Computed values

1. aqueous cleavage of the Si-O bond of Si(OH)3-OAs(OH)2 (a cluster model of arsenic-doped oxide) by water, pure water, 3 explicit water molecules added, associative alternative to the lowest pathway identified: ωB97M-V/C-PCM//B3LYP-D4 (remark: this method missed its lab check) largest free energy barrier at 25 °C measured from the reactants or any preceding minimum 87.0 kJ mol⁻¹
2. the aqueous cleavage of the Si-N bond of Si(NHSiH3)3-NH2 (a cluster model of silicon nitride) by H3PO4, 3 further explicit waters, etchant at 1 mol/L, associative path: ωB97M-V/C-PCM//B3LYP-D4 (remark: this method missed its lab check; ωB97M-V's Si-N barriers are far below those from measured etch rates) largest free energy barrier at 25 °C measured from the reactants or any preceding minimum 32.3 kJ mol⁻¹, base-10 logarithm of the per-bond Eyring rate in s⁻¹ at 25 °C and an etchant concentration of 1 mol L⁻¹ 7.1
3. Ge–H bond-breaking reaction of SiGe with HF in aqueous media (cluster model: GeH(SiH₃)F–H), explicit solvation by 3 further H2O, 1 mol dm⁻³ etchant, by an associative mechanism: ωB97M-V/SMD//B3LYP-D4 (remark: this method missed its lab check; ωB97M-V's barriers for Ge and SiGe are far above those from measured etch rates) largest free energy barrier at 25 °C measured from the reactants or any preceding minimum 125.9 kJ mol⁻¹, base-10 logarithm of the per-bond Eyring rate in s⁻¹ at 25 °C and an etchant concentration of 1 mol L⁻¹ -9.3, common logarithm of the per-bond second-order rate constant k_2 in L mol⁻¹ s⁻¹ (Eyring theory, 25 °C, infinite dilution) -9.3
4. OH⁻-mediated Si–O bond scission in the SiO₂ model cluster Si(OH)₂F-OSi(OH)₃ in water, explicit solvation by 2 further H2O, 1 mol dm⁻³ etchant, by an associative mechanism: ωB97M-V/C-PCM//B3LYP-D4 (remark: this method missed its lab check) largest free energy barrier at 25 °C measured from the reactants or any preceding minimum 44.9 kJ mol⁻¹, base-10 logarithm of the per-bond Eyring rate in s⁻¹ at 25 °C and an etchant concentration of 1 mol L⁻¹ 4.9
5. wet-etch step in which aqueous F⁻ breaks the Sc-N bond of the ScN cluster model Sc(OH)₂(H₂O)-NHSc(OH)₂(H₂O), 3 additional explicit waters, etchant concentration 1 mol/L, via initial coordination of the entering group to the metal: ωB97M-V/SMD//B3LYP-D4 (remark: this method missed its lab check; the metal has fewer neighbors than in many solids, so may react far more easily than its film; the metal may hold too few waters; ωB97M-V's barriers on metals are below measured ones; forms with a further bridge, which can be much lower, were left out) largest free energy barrier at 25 °C measured from the reactants or any preceding minimum 47.1 kJ mol⁻¹, base-10 logarithm of the per-bond Eyring rate in s⁻¹ at 25 °C and an etchant concentration of 1 mol L⁻¹ 4.5
6. wet-etch step in which HF in water breaks the B-N bond of the SiBN cluster model B(OH)₂-NHSiH₃, 3 extra explicit H2O, [etchant] = 1 M, associative alternative to the lowest pathway found: ωB97M-V/C-PCM//B3LYP-D4 (remark: this method missed its lab check) largest free energy barrier at 25 °C measured from the reactants or any preceding minimum 84.7 kJ mol⁻¹
7. neutral Si–O bond hydrolysis in Si(OSiH₃)₃–OSiH₃ (SiO₂ cluster model) in water, extra explicit H2O: 3, medium: pure water, mechanism: associative: PBE0-D3(BJ)/SMD//B3LYP-D4 (remark: this method missed its lab check) largest free energy barrier at 25 °C measured from the reactants or any preceding minimum 87.2 kJ mol⁻¹, log10(k_Eyring/s⁻¹) per bond at 25 °C in pure water -2.5
8. Si-O bond-breaking step in the wet etch of Si(OH)₃-OAl(OH)₂(H₂O) (cluster model of Al silicate) by aqueous F⁻, explicit solvation by 3 further H2O, 1 mol dm⁻³ etchant, by an associative mechanism: r²SCAN-D4/SMD//B3LYP-D4 (remark: this method missed its lab check; the metal has fewer neighbors than in many solids, so may react far more easily than its film; the metal may hold too few waters; forms with a further bridge, which can be much lower, were left out) largest free energy barrier at 25 °C measured from the reactants or any preceding minimum 69.4 kJ mol⁻¹, base-10 logarithm of the per-bond Eyring rate in s⁻¹ at 25 °C and an etchant concentration of 1 mol L⁻¹ 0.6
9. reaction of H₃O⁺(aq) with the B₂O₃ model cluster B(OH)₂-OB(OH)₂ that hydrolyzes the B–O bond, explicit solvation by 3 further H2O, 1 mol dm⁻³ etchant, by an associative mechanism: ωB97M-V/C-PCM//B3LYP-D4 (remark: this method missed its lab check; probably too high, as the hydronium must stay beside the bond) largest free energy barrier at 25 °C measured from the reactants or any preceding minimum 76.7 kJ mol⁻¹, base-10 logarithm of the per-bond Eyring rate in s⁻¹ at 25 °C and an etchant concentration of 1 mol L⁻¹ -0.6
10. breaking of the Si–C bond in Si(OH)₃-CH₂SiH₃ (model cluster for SiC or SiCO) by aqueous HF, extra explicit waters: 3, etchant: 1 M, mechanism: direct (no adduct), path: alternative to the lowest found: r²SCAN-D4/SMD//B3LYP-D4 (remark: this method missed its lab check) largest free energy barrier at 25 °C measured from the reactants or any preceding minimum 151.0 kJ mol⁻¹
11. B–O bond scission via acidic hydrolysis with H₃O⁺(aq) in the B(OH)₂–OSi(OH)₃ cluster model of borosilicate glass, 3 extra explicit H2O, [etchant] = 1 M, associative alternative to the lowest pathway found: ωB97M-V/SMD//B3LYP-D4 (remark: this method missed its lab check; probably too high, as the hydronium must stay beside the bond) largest free energy barrier at 25 °C measured from the reactants or any preceding minimum 77.2 kJ mol⁻¹
12. the aqueous cleavage of the Si-O bond of Si(OH)2F-OSiH3 (a cluster model of SiO2) by HO2⁻ (keeping its O-O bond), 3 further explicit waters, etchant at 1 mol/L, associative path: ωB97M-V/C-PCM//B3LYP-D4 (remark: this method missed its lab check) largest free energy barrier at 25 °C measured from the reactants or any preceding minimum 63.5 kJ mol⁻¹, base-10 logarithm of the per-bond Eyring rate in s⁻¹ at 25 °C and an etchant concentration of 1 mol L⁻¹ 1.7